gaseous W(CO)4(NCMe)⁻, doublet, anion of: (acetonitrile)tetracarbonyltungsten by ωB97X-D3(BJ) => max. bond angle C-W-N 172 degrees
gaseous W(CO)3(NH3)⁺, doublet, cation of: amminetricarbonyltungsten by ωB97X-D3(BJ) => max. bond angle C-W-N 167 degrees